Calculated properties

Zr-substituted Pca2₁ HfO$_{2}$, 75% of cation sites, stress-free, one quasi-random Zr24Hf8O64 cell, uniform polarization reversal with the polar and spacer layers swapping roles
functional: HSE06 on r2SCAN+rVV10 geometries
remark: another path to the same state is lower
calculated energy band gap (at the transition state): 6.33 eV

antipolar Pbca phase of HfO$_{2}$ with 6.25% Ti substitution on the cation sublattice, clamped to the polar phase's (111) plane at -3% biaxial strain, in its own lowest orientation, one quasi-random Hf30Ti2O64 cell
functional: HSE06 on r2SCAN+rVV10 geometries
remark: not checked against measurements
calculated energy band gap (counting any defect levels): 4.85 eV

polar orthorhombic (Pca21) ZrO2 with Cd on 6.25% of the cation sites and compensating vacancies on 3.12% of the O sites, stress-free, one quasi-random Zr30Cd2O62 cell
functional: GGA-PBEsol
remark: not checked against measurements
calculated energy band gap (counting any defect levels): 3.12 eV

perovskite SrTiO$_{3}$ with 1 Y_Ti and 1 Nb_Ti substitutions in 4 formula units, lowest arrangement found, stress-free, space group P1
functional: HSE06 on r2SCAN+rVV10 geometries
remark: not checked against measurements
calculated energy band gap: 4.27 eV

planar-constrained hexagonal h-AlN with 12.5% of the cations replaced by Ca and 12.5% by Si, stress-free, one quasi-random Al36Ca6Si6N48 cell
functional: r2SCAN+rVV10
remark: the same calculation in HSE06 missed its lab check
calculated energy band gap (counting any defect levels): 2.77 eV

planar-constrained hexagonal h-GaN with 16.7% of the cations replaced by Mg and 16.7% by Hf, stress-free, one quasi-random Ga32Mg8Hf8N48 cell
functional: r2SCAN+rVV10
remark: the same calculation in HSE06 missed its lab check
calculated energy band gap (counting any defect levels): 1.82 eV

rutile TiO$_{2}$ supercell (8 formula units) with 1 Al and 1 Ta substituting for Ti atoms, lowest arrangement found, (101) film clamped to the lattice of MoO2, space group P1
functional: GGA-PBEsol
remark: not checked against measurements; for one orientation of the dopants
calculated energy band gap: 2.21 eV

Al$_{0.83}$Sc$_{0.17}$N, layered hexagonal, buckling suppressed by constraint, La dopant on 2.08% of cation sites, stress-free, one quasi-random Al39Sc8LaN48 cell
functional: GGA-PBEsol
remark: the same calculation in HSE06 missed its lab check
calculated energy band gap (counting any defect levels): 2.14 eV

layered hexagonal (held flat) Al0.67Sc0.33N with Ca on 2.08% of the cation sites and Hf on 2.08% of the cation sites, stress-free, one quasi-random Al30Sc16HfCaN48 cell
functional: r2SCAN+rVV10
remark: the same calculation in HSE06 missed its lab check
calculated energy band gap (counting any defect levels): 1.92 eV

polar orthorhombic (Pca21) HfO2 with Ba on 3.12% of the cation sites and compensating vacancies on 1.56% of the O sites, (111) film at 0% biaxial strain, one quasi-random Hf31BaO63 cell, uniform polarization reversal through the tetragonal structure
functional: HSE06 on r2SCAN+rVV10 geometries
remark: the tetragonal structure is distorted
calculated energy band gap (at the transition state): 5.75 eV

tetragonal P42/nmc ZrO$_{2}$ with Al substituting 6.25% of the cation sites and charge-compensating vacancies on 1.56% of the O sites, clamped to the polar phase's (111) plane at -1% biaxial strain, in its own lowest orientation, one quasi-random Zr30Al2O63 cell
functional: HSE06 on r2SCAN+rVV10 geometries
remark: not checked against measurements
calculated energy band gap (counting any defect levels): 5.41 eV

zb-GaN:Ge with Ge on 12.5% of cation sites and compensating cation vacancies on 4.17%, stress-free, one quasi-random Ga40Ge6N48 cell
functional: HSE06 on r2SCAN+rVV10 geometries
remark: this method missed its lab check
calculated energy band gap (counting any defect levels): 2.20 eV

coherent, periodic (110) multilayer of perovskite-phase SrTiO$_{3}$ and BaTiO$_{3}$, 2 and 2 cation planes in turn, stress-free, space group Pc
functional: HSE06 on r2SCAN+rVV10 geometries
remark: not checked against measurements
calculated energy band gap: 3.61 eV

HfO$_{2}$ in space group Pca2₁ (No. 29), (001) film at +2% biaxial strain, uniform polarization reversal with the polar and spacer layers swapping roles
functional: HSE06 on r2SCAN+rVV10 geometries
calculated energy band gap (at the transition state): 6.25 eV

Gd/Ta co-substituted Pca2₁ HfO$_{2}$ (Gd on 6.25% of cation sites, Ta on 6.25% of cation sites), stress-free, one quasi-random Hf28Gd2Ta2O64 cell
functional: HSE
remark: not checked against measurements; 4f levels left out
calculated energy band gap (counting any defect levels): 5.41 eV

anatase TiO2 with 1 Er for Ti and 1 F for O in 8 formula units, lowest arrangement found, stress-free, space group Cmm2
functional: HSE06 on r2SCAN+rVV10 geometries
remark: not checked against measurements; 4f levels left out
calculated energy band gap: 3.66 eV